Calculations on randomly placed Ir atoms on Al sites in aluminum in Fm3̄m (defect-to-lattice-site ratio 12.0:100) with PBEsol yield a typical distance from Ir to the nearest Ir of 3.09 Å, a typical distance from Ir to the nearest Al of 2.62 Å and a typical distance from Al to the nearest Al of 2.72 Å.